| compound | system | method | remark | result |
|---|---|---|---|---|
| pristine Ru(0001) | reaction HfCl4 → HfCl3* + Cl* at a full inhibitor layer of butyltrihydroxysilane (bound by Si(nBu)(OH)3 → SiC4H11O3* + ½ H2; 5.1 per nm²), less one molecule per cell,, lateral cell area: 1.57 nm² | rev-vdW-DF2//r2SCAN+rVV10 | not checked against measurements; the reference layer relaxed to a lower form | ΔE$_{rxn}$ (separated reactants → adsorbed products) -1.12 eV |
| amorphous MoO3 with 4.1 OH per nm² (a model of molybdenum's native oxide) | reaction O-H* + MoO2Cl2 → O-MoO2Cl* + HCl at a full inhibitor layer of pyridine (bound by pyridine → C5H4N* + H*; 2.0 per nm²), less one molecule per cell,, 1.46 nm² cell | optB88-vdW//r2SCAN+rVV10 | not checked against measurements; a lower path may exist; from a constrained structure, not a true saddle; one patch of a glass that a learned potential made; the constraint may raise the top | apparent activation energy relative to the separated reactants -0.10 eV; ΔE‡ shift of the TS level by the inhibitor (inhibited − uninhibited, best site on each) -0.10 eV |
| non-crystalline SiO$_{2}$ with 4.1 surface OH groups per square nanometer | H2 adsorbed on a full inhibitor layer of butanoic acid (bound by nPrCOOH + OH* → C4H7O2* + H2O; 3.4 per nm²), lateral cell area: 1.45 nm² | ωB97M-V//r2SCAN+rVV10 | r2SCAN+rVV10 missed its lab check on layers' densities and losses; one patch of a glass that a learned potential made; the slab has a lower form | adsorption energy of the intact molecule, negative when bound -0.13 eV |
| bare Cu(110) | reaction MoO2Cl2 → MoO2Cl* + Cl* at a full inhibitor layer of butanethiol (bound by BuSH → C4H9S* + ½ H2; 5.6 per nm²), 1.08 nm² cell, gas at 10 Pa | transition-state theory on rev-vdW-DF2//r2SCAN+rVV10 | not checked against measurements; from a constrained structure, not a true saddle; the inhibitors move aside, over an unknown barrier; the product can fall back, so it assumes a further step that takes 1 s; the top may be a constrained point on the way into the layer; with estimated vibrations | base-10 logarithm of the per-site net rate in s⁻¹ at 250 °C, assuming no competing reactions -19.0; base-10 logarithm of the per-site net rate in s⁻¹ at 400 °C, assuming no competing reactions -14.9; base-10 logarithm of the per-site net rate in s⁻¹ at 550 °C, assuming no competing reactions -13.8 |